First-principles data

Co on the Sc site at the Σ11 (113)[1-10] symmetric tilt GB in L1_2 Al3Sc, solute coverage 1.81 atoms/nm² by PBEsol + Landauer transport (remark: the same calculation in r2SCAN missed its lab check on pure metals' clean boundaries; the functionals differ widely on the added resistance; what a magnetic solute adds depends strongly on the functional; the functionals differ on the solute's moment; may not be converged; its magnetic state is unsure) -> increase in resistance-area product over the clean boundary 0.1 fΩ m², resistance–area product (RA) 1.81 fΩ m², average electron reflection coefficient 51.1 %, conductance per area from the Landauer formula 0.2816 ×10¹⁵ S/m²
substitutional Co on the Ni site at the Σ5(210)[001] symmetric tilt grain boundary of CsCl-type NiAl, solute coverage 5.45 atoms/nm² by r²SCAN + Landauer transport (remark: this method missed its lab check on pure metals' clean boundaries; the solute hardly binds there; the solute's site lies off the boundary plane; what a magnetic solute adds depends strongly on the functional; the functionals differ on the solute's moment; may not be converged) -> increase in resistance-area product over the clean boundary 0.35 fΩ m², resistance–area product (RA) 1.17 fΩ m², average electron reflection coefficient 54.3 %, conductance per area from the Landauer formula 0.4649 ×10¹⁵ S/m²
fcc Ir Σ27 (1 -4 1)/(-11 -4 5) asymmetric grain boundary (θ = 35.4°) with interstitial O, site ranked 64 of 123 by stability with a machine-learned interatomic potential (1 = most stable), 1.06 solute atoms/nm² by LAK + Landauer transport (remark: the same calculation in r2SCAN missed its lab check on pure metals' clean boundaries) -> increase in resistance-area product over the clean boundary 0.137 fΩ m², resistance–area product (RA) 0.786 fΩ m², average reflection probability R for electrons incident from the (1 -4 1) grain 61.5 %, average reflection probability R for electrons incident from the (-11 -4 5) grain 60.8 %, conductance per area from the Landauer formula 0.7781 ×10¹⁵ S/m²